DFT results

GGA-PBEsol predicts that LaYNb₂O₈ (C2) has a mean distance from Nb to its 4 nearest neighbours of 1.892 Å.